Simulation summary

crystal  symmetry  functional  formation energy per atom [eV atom⁻¹]
CoNi2Ge2  C2/m  r²SCAN  -0.19
GaNi3P3  Amm2, orthorhombic  r²SCAN+rVV10  -0.38